Computed values

r2SCAN run on (010)-oriented As1 O4 Ta1 surface (#52) (remark: may be polar) finished: surface formation energy = 1.17 J/m^2
r2SCAN run on (100)-oriented N2 O1 Zr8 surface (#12) finished: E_vac − EF = 3.41 eV
r2SCAN run on Mg3WO6 (R3) finished: bulk elastic modulus = 156 GPa
G0W0 from r2SCAN, with the vacuum from r2SCAN run on (10-1)-oriented O4 Sn1 Zr1 surface (#13) finished: E_vac − E_VBM at the G0W0 level = 8.04 eV, G0W0 electron affinity = 2.33 eV